DFT results

| crystal | symmetry | system | functional | result |
|---|---|---|---|---|
| ScPSe3S | #2 | Br replacing Se (BrSe), site 2i at 0.41 0.26 0.37, in the growth that favours it most | r²SCAN+rVV10 with HSE06 band edges | energy of formation for net charge +1 with the electron chemical potential at the VBM 0.19 eV; energy of formation for net charge 0 with the electron chemical potential at the VBM 1.40 eV; energy of formation for net charge -1 with the electron chemical potential at the VBM 2.78 eV |
| ZnBeGe2N4 | #82 | O replacing N (ON), in equilibrium with the phases into which the crystal would decompose | r²SCAN with HSE06 band edges | energy of formation for net charge +1 with the electron chemical potential at the VBM -0.48 eV; energy of formation for net charge -1 with the electron chemical potential at the VBM 5.96 eV |
| CdSnAsP | #24 | Sb replacing Sn (SbSn), in the growth that favours it most | r²SCAN+rVV10 with HSE06 band edges | energy of formation for net charge +1 with the electron chemical potential at the VBM 0.34 eV; energy of formation for net charge 0 with the electron chemical potential at the VBM 1.08 eV |
| rock-salt strontium selenide | - | H at an interstitial site (H_i), in the growth that favours it most | r²SCAN+rVV10 with HSE06 band edges | energy of formation for net charge +1 with the electron chemical potential at the VBM 0.54 eV; energy of formation for net charge 0 with the electron chemical potential at the VBM 2.56 eV; energy of formation for net charge -1 with the electron chemical potential at the VBM 3.95 eV |